Computed values

Cs3KCuCl5 (Imm2) was studied in rev-vdW-DF2, where its heat of formation equals -1.81 eV/atom.

YHTe (P-6m2) was studied in r²SCAN+rVV10, where its heat of formation equals -1.37 eV/atom.